DFT results

compound & space group & case & theory & remark & substitution energy [eV] \\
\hline
tungstia & Pbcm & N dopant on an O site (site 1 of 3), 1 in 24 & r²SCAN & - & 4.84 \\
Cu2MnSiSe4 & I-42m & B dopant on a Si site, 1 in 4 & SOGGA & doubtful: it includes the strain energy of another functional's geometry & 0.93 \\